Calculated properties

Within HSE06, Ta<sub>3</sub>Mo<sub>3</sub>Pt<sub>2</sub> (R32) (remark: doubtful) is found to have a formation energy referenced to the Pm-3n phases of Mo<sub>3</sub>Pt and Ta<sub>3</sub>Pt of -60.41 meV per atom.
Ta<sub>2</sub>Co (I4/mcm) was studied in SCAN+rVV10, where its formation energy equals -0.21 eV per atom.
Within PBEsol, Ti<sub>6</sub>PdSb<sub>2</sub> (P-62m) is found to have a C<sub>33</sub> of 178.4 GPa, a C<sub>44</sub> of 79.56 GPa, a Poisson's ratio (Hill) of 0.293, a longitudinal acoustic velocity (polycrystalline average) of 5.717 km s⁻¹, a polycrystalline transverse sound velocity of 3.091 km s⁻¹ and an elastic Debye temperature θ<sub>D</sub> of 395.2 K.
MgZn<sub>4</sub>S<sub>4</sub>Se (R3m) was studied in vdW-DF-cx, where its formation energy equals -0.96 eV per atom.
Within r2SCAN, CsCl-type MnPd (-1% biaxial strain parallel to (110)) (remark: not the ground state) is found to have a density of 8.966 g/cc, a ⟨d<sub>NN</sub>⟩ of 2.667 angstrom, a shortest Pd–X distance (X in the first shell) of 2.667 angstrom, a maximum first-shell Pd–neighbour separation r<sub>max</sub> of 2.709 angstrom and a perpendicular strain ε<sub>⊥</sub> along the (110) normal of 1.306 %.
SnCd<sub>3</sub>S<sub>2</sub>Se<sub>2</sub> (R3m) was studied in AM05, where its density of electronic states g(E) within roughly 0.2 eV on either side of the Fermi level equals 0.115 states/eV per atom.
Ge<sub>5</sub>SSe<sub>3</sub>Te (R3m) (under 6 GPa pressure) was studied in MACE-MPA-0 (machine-learned potential) (remark: doubtful: this method may have relaxed the cell to another structure than the given one; without LO-TO splitting), where its ω<sub>max</sub>(Γ) equals 214 cm^-1.
Within PBEsol, Ta3In (Pm-3n) (at 6 GPa) is found to have a volume per atom of 17.7 Å³ per atom.
Y<sub>2</sub>TeSeH<sub>2</sub> (P-6m2) was studied in PBEsol, where its formation energy equals -1.38 eV per atom.
Within MACE-MPA-0 (machine-learned potential), ordered Mg<sub>0.6</sub>Zn<sub>0.4</sub>O (C2/m) (remark: without LO-TO splitting) is found to have an ω<sub>max</sub>(Γ) of 523 cm^-1.
Within r2SCAN, SnPbGe<sub>3</sub>Si<sub>3</sub> (Pm) is found to have a density of electronic states g(E) within roughly 0.2 eV on either side of the Fermi level of 0.034 states/eV per atom.
Pb<sub>4</sub>Ge<sub>2</sub>S<sub>3</sub>Se<sub>3</sub> (C2/m) was studied in HSE06, where its computed minimum direct energy gap equals 0.694 eV.
CaIn<sub>4</sub>Sb<sub>2</sub> (R-3m) was studied in PET-OMAD-S (machine-learned potential), where its volume per atom equals 26.8 Å³ per atom.
Within PET-OMat-S (machine-learned potential), Na<sub>2</sub>MnSnCl<sub>6</sub> (R3) is found to have a lowest optical phonon frequency at Γ (imaginary shown as negative) of 69.58 cm^-1.
L12 MnNi3 (Pm-3m) (-2% uniaxial strain along [110]) was studied in r2SCAN, where its density equals 8.674 g/cc, its ⟨d<sub>NN</sub>⟩ equals 2.459 angstrom, its shortest Mn–X distance (X in the first shell) equals 2.459 angstrom, its maximum first-shell Mn–neighbour separation r<sub>max</sub> equals 2.510 angstrom and its average lateral strain equals 0.520 %.
KNa<sub>4</sub>CuO<sub>2</sub>Se (P4/mmm) was studied in vdW-DF3-opt1, where its hole eff. mass (directional harmonic avg.) equals 1.572 m_0.
Within r2SCAN, IrPdO4 (Cmmm) (+2.25% biaxial strain in the (001) plane) is found to have a maximum first-shell Pd–neighbour separation r<sub>max</sub> of 2.049 angstrom and a perpendicular strain ε<sub>⊥</sub> along the (001) normal of -1.627 %.
MgTa<sub>2</sub>Ti (P4/mmm) was studied in RPA@r2SCAN, where its formation energy equals 0.20 eV per atom.
Within HSE06, ScNbO<sub>4</sub> (scandium niobate) (Pnc2) is found to have a lowest optical phonon frequency at Γ (imaginary shown as negative) of 156.9 cm^-1.
Within r2SCAN, V3N (P6322) (remark: without LO-TO splitting) is found to have an ω<sub>max</sub>(Γ) of 682 cm^-1.
In<sub>2</sub>AlGaS<sub>4</sub> (I-42m) was studied in r2SCAN+SOC, where its volume per atom equals 22.9 Å³ per atom.
ordered LiSe<sub>0.75</sub>S<sub>0.25</sub> (P3m1) (+3.6% shear, axes [0001] and [11-20]) was studied in HSE06 (remark: without LO-TO splitting), where its ω<sub>max</sub>(Γ) equals 376 cm^-1.
Within HSE06, Rb<sub>5</sub>AgC<sub>2</sub>O<sub>6</sub>F<sub>2</sub> (Pm) is found to have a computed VBM–CBM gap of 3.80 eV.
Within PET-MAD-S 1.6 (machine-learned potential), ordered MgS<sub>0.5</sub>Te<sub>0.5</sub> (R3m) is found to have a mean κ<sub>lat</sub> (T = 300 K) of 13.58 W m⁻¹ K⁻¹, a κ<sub>lat</sub> ⊥ c at 300 K of 14.92 W m⁻¹ K⁻¹, a κ<sub>ph</sub> ∥ c at 300 K of 10.90 W m⁻¹ K⁻¹ and an isotropic average of the lattice thermal conductivity tensor at 300 K in the absence of isotopic disorder of 14.43 W m⁻¹ K⁻¹.